At the DFT-r2SCAN level, AcMg2Ag (space group Cmcm) shows a states at the Fermi level of 0.56 per eV per atom.
At the r2SCAN+rVV10 level, Th2Se3 (space group Pnma) shows a states at the Fermi level of 0.46 per eV per atom.
At the DFT-r2SCAN level, AlZrSc (space group No. 129) shows a states at the Fermi level of 0.64 per eV per atom.
According to DFT-r2SCAN, V2IrPd (space group P4/mmm) has a states at the Fermi level of 0.72 per eV per atom.
At the DFT-r2SCAN level, Y4Mg3Cu (space group P4/mmm) shows a states at the Fermi level of 0.73 per eV per atom.
At the r2SCAN+rVV10 level, Li3Sr2HgSb4 (space group P-4m2) shows a states at the Fermi level of 0.077 per eV per atom.
According to DFT-r2SCAN, Y6Ni2Ru (space group Immm) has a states at the Fermi level of 0.91 per eV per atom.
At the DFT-r2SCAN level, PtRhBa (space group No. 74) shows a states at the Fermi level of 0.49 per eV per atom.
At the DFT-r2SCAN level, Ca2Zn3In (space group Fmmm) shows a states at the Fermi level of 0.51 per eV per atom.
According to DFT-r2SCAN, LaCm4N5 (space group No. 79) has a states at the Fermi level of 0.031 per eV per atom.
According to DFT-r2SCAN, Ag3SrBa5 (space group No. 12) has a states at the Fermi level of 0.97 per eV per atom.
At the DFT-r2SCAN level, TiPdCuAu (space group I-4m2) shows a states at the Fermi level of 0.50 per eV per atom.
According to DFT-r2SCAN, Ga4Pt3RhY2 (space group No. 115) has a states at the Fermi level of 0.61 per eV per atom.
According to DFT-r2SCAN, Au5Sr6 (space group No. 71) has a states at the Fermi level of 0.72 per eV per atom.
At the DFT-r2SCAN level, SnLa5 (space group No. 12) shows a states at the Fermi level of 1.24 per eV per atom.
At the DFT-r2SCAN level, RhNi8Co4 (space group No. 12) shows a states at the Fermi level of 0.86 per eV per atom.